{"formula": "H-saturated Si(100)-2×1 (two H per dimer, one on each Si)", "case": "band of the Si-H stretch of SiH bonded to three Si (the higher in wavenumber of 2 such; one mode per cell) at the reacting site after the step Si-H* + Hf(MeCp)2Me(OMe) → Si-Hf(MeCp)2(OMe)* + CH4, 1.2 nm² cell", "xc": "rev-vdW-DF2", "remark": "the product may have lower forms", "harmonic frequency [cm⁻¹]": 2122}
{"formula": "(0001) face of beta-Si3N4 carrying 6.0 NH2 sites and 6.0 NH sites per nm²", "case": "band of the Si-N stretch of NH bonded to Hf and Si (one mode per cell) at the reacting site after the step N-H* + Hf(MeCp)2Me(OMe) → N-Hf(MeCp)2(OMe)* + CH4, 1.5 nm² cell", "xc": "rev-vdW-DF2", "remark": "such values missed their lab check in r2SCAN+rVV10; the product may have lower forms", "harmonic frequency [cm⁻¹]": 852}
{"formula": "hydroxylated (0001) surface of α-Al2O3 at a bridging OH coverage of 15.3 nm⁻²", "case": "band of the wag of CH2 bonded to two C (mixed with the bend of CH bonded to two C and Ru; C-C stretch of CH bonded to two C and Ru; one mode per cell) at the reacting site after the step O-H* + Ru(EtCp)2 → O-Ru(EtCp)* + EtCpH, 1.4 nm² cell", "xc": "r2SCAN+rVV10", "remark": "such values missed their lab check in r2SCAN+rVV10; the product may have lower forms", "harmonic frequency [cm⁻¹]": 1329}
{"formula": "4H-SiC", "sg": "P63mc", "case": "B on Si's site next to C on Si's site, 4H polytype, charge 0, C1 symmetry, local vibrational mode: the 5th highest of 5 found about its light atoms, mainly a stretch of C-C, in a phonon gap", "xc": "DFT (r2SCAN)", "remark": "its lab check passed, but had no case like this; further local modes may be missing", "harmonic vibrational frequency [cm⁻¹]": 667, "harmonic frequency with ¹³C substituted for ¹²C at the defect C atom [cm⁻¹]": 665, "wavenumber ν̃ in the harmonic approximation (C-13 replacing one C-12 atom 1.69 Å away from the defect's C) [cm⁻¹]": 654}
{"formula": "α-cristobalite SiO2(101) surface with 4.9 single silanol groups per nm²", "case": "band of the bend of OH bonded to Si (mixed with the Si-O stretch of OH bonded to Si; motion of the slab's own bonds; one mode per cell) at the reacting site before the step O-H* + Hf(MeCp)2Me(OMe) → O-Hf(MeCp)Me(OMe)* + MeCpH, 1.6 nm² cell", "xc": "DFT (PBEsol)", "remark": "such values missed their lab check in r2SCAN+rVV10", "harmonic frequency [cm⁻¹]": 991}
{"formula": "ruthenium(0001) carrying a quarter monolayer of oxygen in hcp hollows, (2×2)", "case": "band of the Ru-C stretch of CH bonded to two C and Ru (mixed with the skeletal bend at CH bonded to two C and Ru; one mode per cell) at the reacting site after the step RuCp2 → Ru(C5H5)* + C5H5*, 1.0 nm² cell", "xc": "r2SCAN+rVV10", "remark": "such values missed their lab check in r2SCAN+rVV10; the product may have lower forms", "harmonic frequency [cm⁻¹]": 376, "harmonic vibrational frequency upon H-to-D isotopic substitution [cm⁻¹]": 365}
{"formula": "(-111) facet of monoclinic HfO2 hydroxylated to 2.3 terminal and 2.3 bridging OH sites per nm²", "case": "band of the Hf-O stretch of OH bonded to two Hf (mixed with the bend of OH bonded to two Hf; the higher in wavenumber of 2 such; one mode per cell) at the reacting site before the step O-H* + O-HfCl3* → (O)2HfCl2* + HCl (earlier: HfCl4 binds at O-H and loses Cl as HCl), 1.3 nm² cell", "xc": "DFT (PBEsol)", "remark": "such values missed their lab check in r2SCAN+rVV10; less sure, as it couples to atoms that were held", "harmonic frequency [cm⁻¹]": 597}
{"formula": "bare Ir(111)", "case": "band of the symmetric C-H stretch of CH3 bonded to Pt (3 modes per cell) at the reacting site after the step Pt(MeCp)Me3 → C9H15Pt* + H* (Pt(MeCp)Me3 dissociates at a C-H bond of the ring's methyl), 1.0 nm² cell", "xc": "DFT (PBEsol)", "remark": "such values missed their lab check in r2SCAN+rVV10; the product may have lower forms", "intensity-weighted mean harmonic frequency [cm⁻¹]": 2943}
{"formula": "ZnO", "case": "substitutional Al impurity at the Zn site, charge +1, C3v symmetry, local vibrational mode: the 2nd highest of 5, mainly a stretch of O-Al", "xc": "PBEsol at r2SCAN's lattice", "remark": "its lab check passed, but had no case like this", "harmonic vibrational frequency [cm⁻¹]": 659}
{"formula": "amorphous InGaZnO4 with 6.9 OH per nm²", "case": "band of the O-H stretch of weakly hydrogen-bonded OH bonded to Ga (one mode per cell) at the reacting site before the step O-H* + HfCl4 → O-HfCl3* + HCl, 1.2 nm² cell", "xc": "DFT (PBEsol)", "remark": "such values missed their lab check in r2SCAN+rVV10; one small patch, and a learned potential made the glass", "harmonic frequency [cm⁻¹]": 3478}
{"formula": "Ge", "case": "substitutional Al paired with a Li interstitial, at the measured lattice, charge 0, C3v symmetry, local vibrational mode: the highest of 4, shared by the defect's Al and Li", "xc": "RPBE", "harmonic vibrational frequency (64-site supercell, single k-point) [cm⁻¹]": 452}
{"formula": "bare InAs(110)", "case": "band of the umbrella of CH3 bonded to N (mixed with the antisymmetric deformation of CH3 bonded to Si; 2 modes per cell) at the reacting site after the step SiMe3(NMe2) → SiMe3* + NMe2*, 1.6 nm² cell", "xc": "r2SCAN+rVV10", "remark": "the product may have lower forms", "intensity-weighted mean harmonic frequency [cm⁻¹]": 1426, "harmonic vibrational frequency upon H-to-D isotopic substitution [cm⁻¹]": 1078}
{"formula": "beta-Ga2O3", "sg": "C2/m", "case": "substitutional Si impurity at the Ga site paired with a substitutional Zn impurity at the Ga site, charge 0, at a 4-fold site of Ga, C1 symmetry, local vibrational mode: the 3rd highest of 4, mainly a stretch of O-Si", "xc": "DFT (r2SCAN)", "remark": "its lab check passed, but had no case like this; may lie within the host's longitudinal optical band", "harmonic vibrational frequency [cm⁻¹]": 855, "harmonic wavenumber for ²⁸Si → ³⁰Si isotopic substitution at the Si atom of the defect [cm⁻¹]": 847, "harmonic vibrational frequency with ¹⁸O substituted for ¹⁶O at an O site 1.66 Å from the defect Si atom [cm⁻¹]": 835}
{"formula": "zinc-blende ZnSe", "sg": "F-43m", "case": "N on Se's site next to a vacancy of Se, charge +1, Cs symmetry, local vibrational mode: the 3rd highest of 4, mainly a stretch of Zn-N", "xc": "HSE06 at r2SCAN's lattice", "remark": "the structure may be metastable in r2SCAN", "harmonic vibrational frequency (64-site supercell, single k-point) [cm⁻¹]": 513}
{"formula": "OH/H-terminated GaAs(110) (one OH on each surface Ga, one H on each surface As)", "case": "band of the skeletal bend at Mo bonded to Cl and three O (mixed with the skeletal bend at Ga bonded to three As and O; one mode per cell) at the reacting site after the step O-H* + MoO2Cl2 → O-MoO2Cl* + HCl, 1.4 nm² cell", "xc": "DFT (PBEsol)", "remark": "the product may have lower forms", "harmonic frequency [cm⁻¹]": 326}
{"formula": "Si0.5Ge0.5(100) with OH at each dimer's Si site and H at its Ge site, arranged on alternate sides of the dimer row", "case": "band of the umbrella of CH3 bonded to N (6 modes per cell) at the reacting site after the step O-H* + Hf(NMe2)4 → O-Hf(NMe2)3* + HNMe2, 1.2 nm² cell", "xc": "r2SCAN+rVV10", "remark": "one random arrangement of the alloy; the product may have lower forms", "intensity-weighted mean harmonic frequency [cm⁻¹]": 1450, "harmonic vibrational frequency upon H-to-D isotopic substitution [cm⁻¹]": 1100}
{"formula": "CuAu-I ordered InGaAs2", "sg": "P-4m2", "case": "Si on Ga's site next to a vacancy of In, In and Ga in alternate (001) planes (the real alloy is mostly random), charge 0, C1 symmetry, local vibrational mode: the 3rd highest of 3", "xc": "RPBE at r2SCAN's lattice", "harmonic vibrational frequency (64-site supercell, single k-point) [cm⁻¹]": 329}
{"formula": "bare Ni(111) surface", "case": "band of the symmetric Ni-Mo stretch of Mo bonded to Cl, three Ni and two O (mixed with the motion of the slab's own bonds; one mode per cell) at the reacting site after the step MoO2Cl2 → MoO2Cl* + Cl*, 0.8 nm² cell", "xc": "r2SCAN+rVV10", "remark": "such values missed their lab check in r2SCAN+rVV10; the product may have lower forms", "harmonic frequency [cm⁻¹]": 304}
{"formula": "2H-MoS2", "sg": "P63/mmc", "case": "substitutional N impurity at the S site, 2H polytype, at the measured lattice, charge -1, C3v symmetry, local vibrational mode: the highest of 3", "xc": "DFT (r2SCAN)", "harmonic vibrational frequency [cm⁻¹]": 586, "harmonic wavenumber after ¹⁴N → ¹⁵N isotopic substitution at the defect N atom [cm⁻¹]": 569}
{"formula": "C", "sg": "Fd-3m", "case": "substitutional Al paired with the C self-interstitial, charge -2, Cs symmetry, local vibrational mode: the 3rd highest of 5 found about its light atoms, mostly of atoms other than the defect's C", "xc": "PBEsol at r2SCAN's lattice", "remark": "the defect has a further local mode, which wasn't calculated", "harmonic vibrational frequency [cm⁻¹]": 1485}
{"formula": "hydroxylated hexagonal La2O3(0001) surface with 10.0 OH/nm²", "case": "band of the symmetric La-O stretch of OH bonded to Hf and two La (one mode per cell) at the reacting site after the step O-H* + O-HfCl3* → (O)2HfCl2* + HCl (earlier: HfCl4 binds at O-H and loses Cl as HCl), 1.2 nm² cell", "xc": "r2SCAN+rVV10", "remark": "such values missed their lab check in r2SCAN+rVV10; one of several forms of this termination; the product may have lower forms; less sure, as it couples to atoms that were held", "harmonic frequency [cm⁻¹]": 308, "harmonic vibrational frequency upon H-to-D isotopic substitution [cm⁻¹]": 295}
{"formula": "GaN", "case": "substitutional Ca impurity at the Ga site paired with a F interstitial, charge -1, C1 symmetry, local vibrational mode: the 7th highest of 9, in a phonon gap", "xc": "DFT (r2SCAN)", "remark": "its lab check passed, but had no case like this", "harmonic vibrational frequency [cm⁻¹]": 408}
{"formula": "bare Mo(110) surface", "case": "band of the bend of SiH bonded to four Mo (the higher in wavenumber of 2 such; one mode per cell) at the reacting site before the step SiH2* → SiH* + H* (earlier: SiH4 dissociates at its bond to H, then the fragment gives H to the face), 1.1 nm² cell", "xc": "DFT (PBEsol)", "remark": "such values missed their lab check in r2SCAN+rVV10", "harmonic frequency [cm⁻¹]": 573}
{"formula": "zinc-blende GaP", "sg": "F-43m", "case": "N on P's site next to interstitial H, charge 0, C3v symmetry, local vibrational mode: the 2nd highest of 4, a bend or wag of H across its bond to N, 2-fold degenerate", "xc": "DFT (r2SCAN)", "harmonic vibrational frequency [cm⁻¹]": 962, "harmonic vibrational frequency (64-site supercell, single k-point) [cm⁻¹]": 957, "harmonic frequency with the defect's H replaced by D [cm⁻¹]": 703, "harmonic wavenumber after ¹⁴N → ¹⁵N isotopic substitution at the defect N atom [cm⁻¹]": 960}